Calculated properties

r2SCAN run on a-In-Ga-O (cation ratio In:Ga = 1:5), Ga atom (bonded to 4 O; 3.34 Å from the defect) at an O vacancy (charge +2; the missing O was bonded to 1 In and 2 Ga; nearest metals In at 2.3 Å, Ga at 2.5 Å, Ga at 2.9 Å, Ga at 3.1 Å and Ga at 3.3 Å) (remark: not checked against measurements; a learned potential made the glass; includes a lasting rearrangement of the glass; without the cell's charged background, about 0.2 eV higher per unit of positive charge; with the core hole its sign may differ) finished: initial-state Ga 1s core-level binding energy shift relative to the Ga average in the defect-free film = 0.25 eV, initial-state chemical shift of the Ga 1s XPS binding energy from the same atom's defect-free value = -0.10 eV